Calculated properties

formula, space group, system, method, lowest Γ-point optical phonon frequency from a machine-learned potential (negative if imaginary) [1/cm], highest Γ-point phonon frequency without LO-TO splitting (machine-learning potential) [1/cm], MLIP-predicted frequency of the softest cell-doubling mode (negative for an unstable mode) [1/cm], "MLIP minimum phonon frequency ω_min (negative if imaginary, otherwise 0) [1/cm]", maximum phonon frequency (machine-learning potential) [1/cm], first moment of the normalised phonon DOS from a machine-learned potential [1/cm]
rhombohedral ScK₃Br₆, "R-3, No. 148", -, "a learned potential, harmonic, on a structure that the potential relaxed and DFT didn't", 39, 248, 7, 0, 291, 107
antiperovskite Ca₃PN, "Pnma, No. 62", -, "a learned potential, harmonic, on a structure that the potential relaxed and DFT didn't", 75, 508, 59, 0, 514, 237
Ca2SiO4, P21/c, -, "a learned potential, harmonic, on a structure that the potential relaxed and DFT didn't", 12, 1073, 32, 0, 1090, 413
trigonal Pd₂ZrP₂, "P-3m1, No. 164", -, "a learned potential, harmonic, on a structure that the potential relaxed and DFT didn't", 119, 331, 68, 0, 375, 201
MnIBr, P2221, -, "PET-OMat, harmonic (on a structure that the potential relaxed and DFT didn't)", 41, 221, 9, 0, 228, 101
γ-Zn₃P₂O₈, -, element: Zn, "a learned potential, harmonic, on a structure that the potential relaxed and DFT didn't", 73, 1150, 40, 0, 1212, 467
Zr3ICl2, C2/m, -, "PET-MAD, harmonic, on a structure that the potential relaxed and DFT didn't", 67, 279, 8, 0, 279, 163